At the r2SCAN+rVV10 with HSE06 band edges level, Li on Cd's site in Mg2HgCdSe4 (space group I-42m) (in the growth that favours it most) shows a formation energy with Fermi level in mid gap of 0.41 eV.

According to DFT (r2SCAN), lanthanum oxybromide (001) (space group P4/nmm) (outermost layer Br, subsurface La) has a tensile surface stress averaged over directions of 0.9 N/m.

At the r2SCAN+U level, Ba₂CrO₄ (101) (space group Pnma) (outermost layer 2 O, subsurface Ba, from the bulk band edges) shows an electron affinity of 1.21 eV.

According to DFT (r2SCAN), a random alloy of In₀.₂₅Al₀.₇₅N (space group P6₃mc) has a mean nearest neighbour distances (In–N) of 2.12 Å and a mean nearest neighbour distances (Al–N) of 1.91 Å.